Simulation summary

r2SCAN predicts that a freestanding NW (wire axis ∥ [100], D = 1.68 nm) of Cu (space group #225) (69 atoms per repeat) has a bond deficit of the ideal cut normalised to the bulk bond count (r_cut = 3.03 Å) of 15 % and a fraction of undercoordinated atoms in the ideal bulk-cut structure of 46 %.
r2SCAN predicts that a freestanding NW (wire axis ∥ [111], D = 0.49 nm) of Nb (space group #229) (3 atoms per repeat) has a bond deficit of the ideal cut normalised to the bulk bond count (r_cut = 3.45 Å) of 57 % and a fraction of undercoordinated atoms in the ideal bulk-cut structure of 100 %.
r2SCAN gives a free-standing 0.78 nm diameter [100] nanowire of NbP (space group I41md) (10 atoms per repeat, as Nb5P5) a bond deficit of the ideal cut normalised to the bulk bond count (r_cut = 3.06 Å) of 27 % and a fraction of undercoordinated atoms in the ideal bulk-cut structure of 80 %.
r2SCAN predicts that a freestanding NW (wire axis ∥ [110], D = 0.49 nm) of IrAl (space group #221) (6 atoms per repeat, as Al3Ir3) has a bond deficit of the ideal cut normalised to the bulk bond count (r_cut = 3.11 Å) of 57 % and a fraction of undercoordinated atoms in the ideal bulk-cut structure of 100 %.
r2SCAN gives a freestanding NW (wire axis ∥ [111], D = 0.42 nm) of CoSi (space group #198) (10 atoms per repeat, as Co5Si5) a bond deficit of the ideal cut normalised to the bulk bond count (r_cut = 2.75 Å) of 57 % and a fraction of undercoordinated atoms in the ideal bulk-cut structure of 100 %.
PBEsol gives a freestanding NW (wire axis ∥ [110], D = 1.95 nm) of Pt (space group #225) (55 atoms per repeat) a bond deficit of the ideal cut normalised to the bulk bond count (r_cut = 3.32 Å) of 13 % and a fraction of undercoordinated atoms in the ideal bulk-cut structure of 42 %.